DFT results

| compound | space group | theory | result |
|---|---|---|---|
| Ba2MnF6 | I4/mmm | r²SCAN+U | mean atomic volume 15.8 Å^3/atom |
| LiPdCd2 | Fm-3m, no. 225 | r2SCAN | calculated energy band gap 0.00 eV |
| K2MgCdAs2 | P-4m2, no. 115 | r²SCAN+rVV10 | calculated smallest direct gap 1.06 eV |
| Sr2ZrO2S2 | I4/mmm, no. 139 | r²SCAN shifted to the HSE06 gap | real part of the refractive index at 589 nm with the electric field perpendicular to c 2.23; refractive index at 589 nm for light polarized along c 2.38 |
| Na4MnN3 | C2/c | r2SCAN | electron m* at 6° relative to the c axis 5.3 mₑ; conduction-band effective mass 6° off the bc-plane normal 14 mₑ; me*[010] 19 mₑ |
| Ba3FeUS6 | R-3c, no. 167 | r²SCAN+rVV10 | principal EFG component Vzz at the Ba site 5.59 ×10²¹ V/m²; (Vxx − Vyy)/Vzz at the Ba site 0.58; Ba quadrupolar coupling magnitude 31.9 MHz; highest NQR transition frequency for Ba 16.8 MHz; principal EFG component Vzz at the Fe site -13.5 ×10²¹ V/m²; (Vxx − Vyy)/Vzz at the Fe site 0.11 |
| SrPdAgSn2 | I-4m2, no. 119 | r2SCAN | ε2^inter(3 eV) 9.4; ε2^inter(5 eV) 5.5 |
| Ca4MgCu | F-43m, no. 216 | r2SCAN | stiffness matrix element C11 42.0 GPa; stiffness matrix element C12 18.7 GPa; stiffness matrix element C44 11.5 GPa |